Computed values

With r²SCAN+rVV10, we obtain for the reaction Br* + H* → HBr (ligand's removal by adsorbed hydrogen; following HBr → Br* + H*) on clean Pt(111) (in-plane supercell area 1.07 nm²) (remark: its electronic state is in doubt; the saddle covers only part of the step; the saddle may be that of another motion) a transition-state interatomic distance of the H–Br bond made in the reaction of 3.75 Å, a TS bond length of the H–Pt bond that is cleaved of 1.59 Å, a TS bond length r(Br–Pt), shortest of 3 bonds broken in the reaction of 2.57 Å, a TS bond length r(Br–Pt), longest of 3 bonds broken in the reaction of 2.59 Å and a lower bound on the magnitude of the imaginary frequency at the transition state of 507 cm⁻¹.